First-principles data

At the PBEsol level, the tetragonal Co4 Cu1 Ga5 (110) surface (space group P4/mmm) (6.0 Å slab) shows a work function of 4.9 eV. According to PBEsol, a neutral Se vacancy (site 4 of 4) in a sheet of WV3Se8 (36-atom cell) has a work function of 5.3 eV. According to BEEF-vdW, the orthorhombic Ga5 Ni1 Pd1 Sr1 (100) surface (space group Imm2) (10.0 Å slab) has a work function of 4.2 eV. At the MS0 level, the (0001) surface of hcp Sn (space group P63/mmc) (16.0 Å film) (remark: doubtful) shows a work function of 4.3 eV. In experiments on Sn (I41/amd), the work function is 4.5 eV. At the PBEsol level, the monoclinic Bi5 Sn2 Sr4 (001) surface (space group P2/m) (9.9 Å slab) shows a work function of 3.7 eV. At the PBEsol level, a (110) film of Cu1 Nb1 Ru2 Ta2 (around 8 angstroms thick, outermost ruthenium swapped out for cobalt) shows a work function of 4.2 eV. According to HISS, a sheet of Pd2Te2SeS (space group P3m1) (2 layers) (remark: doubtful) has a work function of 6.5 eV. At the r2SCAN+rVV10 level, the (10-10) surface of La3Rh2AgIn3 (space group P-62m) (19.6 Å film) shows a work function of 2.8 eV. At the MS1 level, the tetragonal In1 Mg2 Rh3 (101) surface (space group P4/mmm) (11.9 Å slab) shows a work function of 3.8 eV. According to r2SCAN, the orthorhombic Hf1 P1 V2 (100) surface (space group Cmcm) (5.0 Å slab) has a work function of 3.6 eV. According to HSE06, the rhombohedral Au4 In2 Sb1 (112̄0) surface (space group R3̄m) (9.0 Å slab) has a work function of 4.2 eV. According to r2SCAN, the tetragonal La3 Zn2 (101) surface (space group I4/mmm) (3.7 Å slab) has a work function of 2.8 eV. According to r2SCAN, a (0001) film of Mo1 Pd3 Pt3 (≈9-Å-thick layer with the outermost Pd substituted by Au, indices in the ordered crystal's lattice basis) has a work function of 5.3 eV. According to LDA, the tetragonal Co2 Sn1 U2 (100) surface (space group P4/mbm) (7.2 Å slab) has a work function of 3.4 eV. According to HSEsol, the (11-20) surface of MgV4GaC2 (space group P-6m2) (5.8 Å film) has a work function of 3.6 eV. According to r2SCAN+SOC, the monoclinic Au4 La3 Sn2 (010) surface (space group C2/m) (9.4 Å slab) has a work function of 3.6 eV. According to PBEsol, the orthorhombic B6 Ni3 Y2 (010) surface (space group Cmmm) (8.6 Å slab) has a work function of 3.2 eV. According to HSE03, a (111) film of Co1 Pt3 (around 11 angstroms thick, outermost cobalt swapped out for zinc) (remark: doubtful) has a work function of 5.1 eV. At the HSE06 level, the (100) surface of BaRu2Ge2 (space group Fddd) (7.9 Å film) shows a work function of 3.8 eV. According to HSE06, a (010) film of Sc2Ni2Zn (about 8 Å thick (on the ordered crystal's own axes), with Co for the outermost Ni) has a work function of 3.6 eV. At the LDA level, a (001) film of Bi4 Sc5 Se1 (≈15-Å-thick layer with the outermost Bi substituted by Sb, indices in the ordered crystal's lattice basis) shows a work function of 4.0 eV. At the HSE06 level, a (110) film of Ru1 V4 W1 (approximately 8 Å thick) shows a work function of 4.8 eV. At the BEEF-vdW level, the orthorhombic Sb1 Sc5 Se4 (100) surface (space group Immm) (11.0 Å slab) shows a work function of 3.6 eV. At the r2SCAN+SOC level, the rhombohedral In1 P1 Y2 (112̄0) surface (space group R3̄m) (3.9 Å slab) shows a work function of 3.3 eV. According to r2SCAN, the tetragonal Cu1 Sr2 (101) surface (space group I4/mcm) (10.3 Å slab) (remark: doubtful: the cells may differ in a second way, such as a distortion that only some of them made, so their differences needn't come from the stated change) has a work function of 2.5 eV. According to r2SCAN, the (001) surface of YbNi4As2 (space group P42/mnm) (3.7 Å film) has a work function of 4.1 eV. According to HSE06, the tetragonal La4 Se5 Y1 (110) surface (space group I4/mmm) (8.9 Å slab) has a work function of 2.2 eV. According to HSE06, the tetragonal C2 Fe1 Sc1 (100) surface (space group P4/nmm) (6.6 Å slab) (remark: doubtful: the k-mesh, or the interpolation on it, may be too coarse) has a work function of 3.5 eV. At the LDA level, the cubic Nb1 Ni2 Sn1 (110) surface (space group Fm3̄m) (6.5 Å slab) shows a work function of 4.9 eV. According to PBEsol, the monoclinic Hf3 N4 Zr2 (110) surface (space group C2/m) (12.1 Å slab) has a work function of 3.5 eV. At the vdW-DF3-opt1 level, the monoclinic Ir1 Y8 Zn2 (110) surface (space group C2/m) (9.6 Å slab) shows a work function of 3.2 eV. According to LDA, the tetragonal Pt4 Ru5 (001) surface (space group I4/mmm) (3.8 Å slab) has a work function of 5.5 eV.